Simulation summary

| Compound | Space group | Theory | Remark | Magnetic moment per atom [Bohr magnetons per atom] |
|---|---|---|---|---|
| Nd₆SbO₁₂ | R3̄, rhombohedral | DFT (r2SCAN) | 4f moments left out | 0.05 |
| CuTaO₃ | R3̄c, rhombohedral | r2SCAN+U | - | 0.00 |
| Sc₄Rh₇Ge₆ | Im3̄m, cubic | DFT (r2SCAN) | - | 0.00 |
| ScRh2Pb | Fm-3m | DFT (r2SCAN) | - | 0.20 |